compound & space group & functional & ε$_{2}$ at 3 eV excluding the intraband (Drude) term & ε$_{2}$ at 5 eV excluding the intraband (Drude) term \\
\hline
orthorhombic Ag$_{7}$Au$_{2}$In$_{2}$Sn & Imm2, orthorhombic & r2SCAN meta-GGA & 10 & 3.6 \\
tetragonal Zr$_{5}$MoRh$_{4}$ & P4/mmm, tetragonal & r2SCAN meta-GGA & 14 & 13 \\